ωB97M-V/SMD//B3LYP-D4 gives the first transition state in the aqueous cleavage of the Si-O bond of Si(CH2Cl)(CH3)2-OSiH3 (a cluster model of a silylated oxide or low-k film) by OH⁻ (3 further explicit waters, etchant at 1 mol/L, associative path; at this point: Si-O forms) a Wiberg index of the scissile Si–O bond to the leaving group of 0.62, an IAO net charge q(Si) of the central atom of 1.53 e, an intrinsic atomic orbital (IAO) charge of the departing oxygen of -1.02 e and a bond order (Wiberg) of the nascent Si–O bond of 0.15. DFT (r2SCAN) gives IrO2 (P42/mnm) (rutile-type, [110] uniaxial tension, all other stress components relaxed) a true stress at 1% tensile strain of 4.55 GPa, a true stress at 2.5% tensile strain of 10.7 GPa, a true stress at 5% tensile strain of 19.7 GPa, a true stress at 7.5% tensile strain of 27.0 GPa, a true stress at 10% tensile strain of 32.6 GPa and a true stress at 12.5% tensile strain of 36.8 GPa. RPBE on rescaled rev-vdW-DF2 geometries predicts that Pt in place of one Si atom in the top plane of the Si/Ti-terminated TiSi(210) surface (axes b < c < a) (remark: the same calculation in rev-vdW-DF2 missed its lab check on pure metals) has a formation energy of substitutional Pt on the Si site (referenced to the elemental solids) of 0.42 eV and a segregation energy relative to the equivalent site 5.0 Å below the surface (negative if this site is favored) of 0.06 eV. DFT (r2SCAN) gives a defect pair of a Ga-for-Hf substitution and a Ti-for-Hf substitution in ordered Hf0.5Zr0.5O2 (Pc) (ferroelectric orthorhombic phase with alternating (001) planes of Hf and Zr, q = -1) a q_Bader(Hf) for one atom 5.5 Å from the defect center of 2.66 e and a q_Bader(O) for one atom 6.4 Å from the defect center of -1.34 e. LAK on r2SCAN geometries gives a Ga atom (bonded to 4 O; 2.12 Å from the defect) at an O vacancy (charge +2; the missing O was bonded to 1 In and 2 Ga; nearest metals Ga at 2.1 Å, Ga at 2.3 Å, In at 2.4 Å, Ga at 3.1 Å and Ga at 3.2 Å) in amorphous In-Ga oxide (In:Ga = 1:5) (remark: such values missed their lab check; a learned potential made the glass; includes a lasting rearrangement of the glass) a C_Q(⁷¹Ga) of 29.5 MHz. r2SCAN+rVV10 predicts that the reaction NH2* + N2H4 → NHNH2* + NH3 (surface group's replacement) on amorphous Si2N2O with 1.7 NH2, 3.4 OH and 3.4 NH per nm² (slab area 1.18 nm² per cell) (remark: not checked against measurements; its edge-sharing tetrahedra may be unusually reactive; one patch of a glass that a learned potential made) has an activation energy Ea measured from the adsorbed state of 1.46 eV, a ΔE‡ relative to separated reactants of 0.48 eV and a reverse barrier from the adsorbed products of 1.09 eV. RPBE//r2SCAN+rVV10 predicts that the ligand transfer F* + AlCl(CH3)2 → CH3* + AlFCl(CH3), which hands CH3 to a top Ga atom (originally bonded to 3 N and 3 F) on 3/4-ML F-covered GaN(0001) (ML = one F per top Ga) (1.40 nm^2 surface supercell) (remark: r2SCAN+rVV10 missed its lab check on barriers; a barrierless path may exist; a bond has opened before the start, over an unknown barrier; the polar slab has an unscreened field) has an energy of the transition state relative to the isolated reactants of -1.33 eV and a reverse barrier from the adsorbed products of 1.39 eV. r2SCAN+rVV10 predicts that an isolated Pb adatom on W(110) (remark: this method missed its lab check on metal adatoms) has an adsorption energy relative to the free atom (negative = bound) of -4.303 eV. a mean-field microkinetic model on RPBE//rev-vdW-DF2 (worse than guessing on published processes) gives TiI4/SiH3CH3 thermal ALD of TiSi2 on Si/Ti-terminated C54-TiSi2(131) (a < b < c axes) (doses: 10 Pa for 2 s then 100 Pa for 10 s, with 5 s purges) (remark: this model missed its lab check; saturation is unsure, as dense layers rebuild the surface; no growth of TiSi2, with solid C favoured; that may be false, as this functional puts deposition too far uphill; not yet steady) a net Si growth per cycle at 200 °C of 0.019 atoms/nm² and a net Ti growth per cycle at 200 °C of 0.0096 atoms/nm². PBEsol on r2SCAN+rVV10 geometries predicts that an m-ZrO2 (-111) slab in vacuum (P21/c, 6 cation layers) (bare surfaces, 1 Ce at Zr sites per 44 Å² cell, dopants in the central layers, away from both surfaces) (remark: not checked against measurements) has a ΔE_sol per Ce, C1 CeO2 → m-ZrO2 of 0.762 eV per Ce and an absolute change in vacuum-level offset upon doping of 0.05 eV. rev-vdW-DF2 gives the reaction Si2H6* → SiH3SiH2* + H* on Si-terminated MnP-type RhSi(011) (axes b < a < c) precovered with 4.4 PF3 per nm² (cell cross-section 1.58 nm^2) (remark: not checked against measurements; an adsorbed state may be short-lived) an energy of reaction with all species adsorbed separately of -0.36 eV. optB88-vdW//rev-vdW-DF2 predicts that the reaction Al(N(CH3)2)2Cl* → Al(N(CH3)2)Cl* + N(CH3)2* on Al-terminated D023-ZrAl3(110) (remark: the same calculation in rev-vdW-DF2 missed its lab check) has an activation energy (Ea) relative to the adsorbed reactant state of 0.70 eV and an Ea,app (from the gas-phase reactant) of -2.32 eV. rev-vdW-DF2 gives 4L GaSe (AbbA/CaaC/AbbA/BccB) (stacking written from the bottom layer up, anion sites capitalized) (remark: not checked against measurements; sensitive to the choice of valence shells) an interlayer adhesion energy per interface of 15.64 meV/Å². hybrid DFT (HSE06) gives a defect pair of a Mg-for-Ga substitution and the As vacancy in zincblende GaAs (F-43m) (charge +1, spin 1/2, about C3v symmetry, nucleus: As with 4 Ga at 2.44 to 2.47 Å, 6.01 Å from the atom with the most spin, mean of 3 alike) (remark: this charge is never the stable one; not fully relaxed) a net unpaired spin inside the atomic Voronoi polyhedron of 0.007 electrons and a p-orbital spin population in the atom's PAW sphere of 0.004 electrons. r2SCAN with semicore states predicts that an O atom (bonded to 2 In and 2 Zn at 2.05 to 2.20 Å) in amorphous InZnO_x (In/Zn = 1/2) (pristine structure from quench run 3) (remark: such values missed their lab check; a learned potential made the glass) has a ¹⁷O quadrupole coupling constant (C_Q) of 2.34 MHz. DD-PBE0 on HSE06 geometries predicts that a defect pair of a Hf-for-Al substitution and the O vacancy in theta-Al2O3 (charge 0, spin 1/2, on the Al site with 6 O at a mean 1.93 Å and the O site with 3 Al at a mean 1.79 Å, about Cs symmetry, nucleus: Al with 4 O at 1.74 to 1.80 Å, 5.07 Å from the atom with the most spin, mean of 2 alike) has an aluminum-27 nuclear quadrupole coupling eQV_zz/h of 5.38 MHz and a net unpaired spin inside the atomic Voronoi polyhedron of 0.004 electrons. r2SCAN+rVV10 gives an individual titanium atom adsorbed on the (111) surface of iridium under an equibiaxial compressive strain of 1.5% (remark: this method missed its lab check on metal adatoms) an adsorption energy relative to the free atom (negative = bound) of -6.306 eV. transition-state theory on r2SCAN+rVV10 predicts that the reaction Ge-O + NH3 → Ge-NH2 + H-O of one molecule with one Ge-O bond in amorphous phase of GeO2 (single bond chosen as typical (1.76 Å), attacked Ge with O neighbours at 1.74/1.75/1.76/1.77 Å, leaving O linked to 2 Ge at 126° to the bond) (remark: not checked against measurements; a learned potential made the glass; other bonds change too; the highest of 2 saddles; rough, as the saddle's unstable mode wasn't resolved; the attacked bond doesn't fully break; a higher saddle may lie on the way; no tunnelling or back reaction) has a log10(r/s⁻¹) for the per-bond rate r at 400 °C and an equilibrium gas pressure of 1 bar of -1.7 and a log10(r/s⁻¹) for the per-bond rate r at 900 °C and an equilibrium gas pressure of 1 bar of 1.2. binary-encounter-Bethe (BEB) theory on G0W0 levels//ωB97X-D3(BJ) gives gaseous W(CO)3(N2) (name: tricarbonyl(dinitrogen)tungsten) (remark: not checked against measurements) an electron-impact total ionization cross section (TICS) at 50 eV of 17.7 Å², an electron-impact total ionization cross section (TICS) at 70 eV of 19.0 Å², an electron-impact total ionization cross section (TICS) at 100 eV of 18.9 Å², an electron-impact total ionization cross section (TICS) at 200 eV of 15.6 Å², an electron-impact total ionization cross section (TICS) at 500 eV of 9.48 Å² and an electron-impact total ionization cross section (TICS) at 1000 eV of 5.83 Å². r2SCAN with half a core hole predicts that an O atom (of a hydroxyl; neighbours Ga at 1.94 Å (which has 4 O), In at 2.29 Å (5 O), In at 2.35 Å (6 O); H at 0.978 Å; 0.98 Å from the defect) at interstitial H (charge +1; as a hydroxyl; nearest metals Ga at 2.4 Å, In at 2.6 Å, In at 2.7 Å, In at 3.4 Å and In at 3.6 Å) in amorphous InGaO_x (In/Ga = 3/1) (spectral broadening 1 eV, measured ZnO peak used as the energy calibration standard) (remark: such values missed their lab check; a learned potential made the glass) has an oxygen K-edge photoabsorption onset (defined by σ reaching 0.25 Mb) of 534.58 eV, a center of mass of the O K-edge XAS spectrum between 528 and 548 eV of 540.01 eV, a location of the 1st of 3 maxima in the O K-edge absorption cross-section of 538.2 eV, a position of the 2nd of 3 oxygen K-edge absorption peaks of 540.2 eV and an O K-edge absorption peak energy (3rd of 3 peaks) of 543.1 eV. RPBE//rev-vdW-DF2 predicts that the reaction Ni(Me-amd)2(g) + 2/5 (CH3)3CNH2(g) → Ni(s) + 16/5 CH3NHCHCH2(g) + 3/5 N2(g) (Me-amd: N,N'-dimethylacetamidinate) (remark: this method missed its lab check, putting depositions too far uphill) has a reaction energy (electronic) of 0.44 eV, a ΔrG at 200 °C, pi = 1 bar for every gas of -1.44 eV, a ΔrG at 300 °C, pi = 1 bar for every gas of -1.81 eV and a ΔrG at 400 °C, pi = 1 bar for every gas of -2.18 eV. HSE06 ΔSCF on r2SCAN+rVV10 geometries predicts that an F atom (bonded to Hf of the surface) of reacted F2 (split into 2 × F (on Hf)) on hydroxylated monoclinic (-111) HfO2 with surface densities of 2.3 × 10¹⁴ cm⁻² terminal OH, 2.3 × 10¹⁴ cm⁻² bridging OH and 2.3 × 10¹⁴ cm⁻² H2O (coverage = 0.76/nm2) (remark: its lab check passed, but had no case like this; other products may be lower) has a binding energy Eb of the fluorine 1s level with respect to the vacuum level of the surface without adsorbates (calibrated to one measured line) of 688.33 eV. DFT-PBEsol gives the band of the Si-N stretch of NH2 bonded to Si (one mode per cell) at the reacting site after the step N-H* + Hf(NEtMe)4 → N-Hf(NEtMe)3* + HNEtMe on alpha-cristobalite SiO2 (101) surface carrying 4.9 × 10¹⁴ NH2/cm² (supercell cross-section 1.6 nm²) (remark: not checked against measurements; one of several forms of this termination; the product may have lower forms; rough, from few k-points) an absolute IR intensity A per cell (E ∥ surface, both directions summed) of 40 km/mol. HSE06 ΔSCF on r2SCAN geometries predicts that a defect pair of a Ge-for-La substitution and an Y-for-La substitution in hexagonal La2O3 (charge +1, atom: Ge with 4 O at 1.76 to 1.81 Å, part of the defect) (remark: such values missed their lab check) has a Ge 2p core-level binding energy shift relative to substitutional Ge on the La site in charge state +1 of -0.07 eV.